DFT results

formula; symmetry; case; method; remark; result
Sc3Au2AlZn3; Cm; -; DFT (PBEsol); doubtful: the cell and its end members may not have kept one structure; energy of mixing from Sc3Au2Zn4 and Sc3Au2Al4 in the C2/m structure -10.85 meV/atom
MnIr2Ga4; C2/m; -; DFT (PBEsol); -; "density of states within about 0.4 eV of the Fermi level 0.354 states/eV per atom; spin polarisation near the Fermi level -21.06 %; largest spin moment on one atom 3.175 μB"
Ba2Mg6Ge3; P31m; Sn substituting for Ge, 1 in 9; DFT (PBEsol); -; substitution energy -0.02 eV
Ir6InAl; P4/mmm; Co substituting for Ir (next to 4 In and 8 Ir), 1 in 24; r2SCAN meta-GGA; -; "lattice constant a 3.902 Å; lattice constant c 7.719 Å; mean distance from the doped site to its 12 nearest neighbours 2.772 Å; change in volume per atom -0.438 %"
MgHgS2; Pmc21; (010) facet, 7.0 Å film; DFT (PBEsol); -; ionization energy 6.26 eV
SnTe; Pnma; Se substituting for Te, 25% Se; rVV10; -; density of states within about 0.4 eV of the Fermi level 0.060 states/eV per atom
TiAl12; Im-3; (001) facet, 11.4 Å film; r2SCAN meta-GGA; -; density of states within about 0.2 eV of the Fermi level 0.454 states/eV per atom
La8P8Se7S; Pm; -; PBE0; doubtful: it includes the strain energy of another functional's geometry; energy of mixing from LaPS and LaPSe in the Pnma structure 5.782 meV/atom
Pb2Sn2S3Te; P-1; (100) facet, 6.9 Å film; PET-OMAD-S (machine-learned potential); doubtful: the cells may differ in a second way, such as a distortion that only some of them made, so their differences needn't come from the stated change; surface energy 0.60 J/m2
Ca5H5BrCl9; P1; far pair; DFT-LDA; doubtful: it includes the strain energy of another functional's geometry; interaction energy of the pair (negative for attraction) 0.003 eV
fcc Ni; -; substitutional Ga (Ga_Ni), 1 in 27; PBEsol+DMFT; -; "largest lasting moment of a d shell in the paramagnet 0.309 μB; largest instantaneous moment of a d shell 1.044 μB"
hexagonal LaH3O3; -; (0001) facet, 7.6 Å film; MS1; -; electron affinity 1.06 eV